Computed values

Mg2FeRh5Si2 in P4/mbm, #127 by r²SCAN → nearest-neighbour bond length d(Rh–Si) 2.32 Å, nearest-neighbour bond length d(Fe–Rh) 2.60 Å, nearest-neighbour bond length d(Mg–Si) 2.68 Å
TiCoZn in Cmcm by r²SCAN → first-neighbor distance r(Zn–Zn) 2.46 Å, nearest-neighbour bond length d(Co–Zn) 2.49 Å, nearest-neighbour bond length d(Ti–Co) 2.52 Å